Simulation summary

Crystal & Symmetry & Functional & Calculated band gap [eV] \\
\hline
Zr$_4$Se$_7$S & P3m1 & HSE06 hybrid DFT & 1.0 \\
Ba4Mo3O12(AsO4) & C2 & HSE06 hybrid DFT & 0.8 \\
Cs$_2$Mg$_4$SiF$_{14}$ & C2/m & HSE06 hybrid DFT & 9.3 \\
Sc$_6$GeS$_3$ & P2$_1$/m & r2SCAN+rVV10 & 0.0 \\